Simulation summary

Calculations on a neutral vacancy on the Ag sublattice (V_Ag) (site 2 of 3) in Au-Ag compound Au3Ag5 [P-6m2, no. 187] (Ag-rich limit, 24-atom supercell) with GGA-PBEsol (remark: doubtful: it includes the strain energy of another functional's geometry) yield a formation energy of 1.4 eV.
Calculations on a neutral vacancy on the Al sublattice (V_Al) in ordered In0.5Al0.5Sb [P-4m2, no. 115] (32 atoms per supercell, pure elements as reference) with MACE-MPA-0 (machine-learned potential) yield a formation energy of 1.3 eV.
Calculations on a neutral Cd-on-Zn antisite (Cd_Zn) in ordered Cd0.75Zn0.25Se0.25Te0.75 [R3m, no. 160] (32 atoms per supercell, pure elements as reference) with vdW-DF-cx (remark: doubtful: it includes the strain energy of another functional's geometry) yield a formation energy of 0.0 eV.
With GGA-PBEsol, we obtain for a neutral vacancy on the Th sublattice (V_Th) in α-thorium disilicide (Th-rich limit, 30-atom supercell) a formation energy of 4.0 eV.
With vdW-DF-cx, we obtain for a neutral vacancy (V_Si) in lonsdaleite elemental silicon (48 atoms per supercell, pure elements as reference) (remark: doubtful: it includes the strain energy of another functional's geometry) a formation energy of 3.0 eV. Experiment gives Si (Fd-3m) a vacancy formation energy of 3.95 eV (single crystal, from unified metal diffusion and crystal growth defect data).
Calculations on a neutral Se-on-Ge antisite (Se_Ge) (next to 1 S and 2 Se) in a sheet of ordered GeS0.5Se0.5 (32 atoms per supercell, pure elements as reference) with revPBE (remark: doubtful: it includes the strain energy of another functional's geometry) yield a formation energy of 1.7 eV.
With r²SCAN, we obtain for a neutral Sb-on-P antisite in In3GaPSb3 [Pmm2] (32-atom cell, from the pure elements) (remark: doubtful: it includes the strain energy of another functional's geometry) a formation energy of -0.3 eV.
Calculations on a neutral As-on-Mg antisite (As_Mg) (site 3 of 7) in magnesium indium arsenide (Mg10InAs) [Amm2, no. 38] (36 atoms per supercell, pure elements as reference) with r²SCAN (remark: doubtful: it includes the strain energy of another functional's geometry) yield a formation energy of -0.7 eV.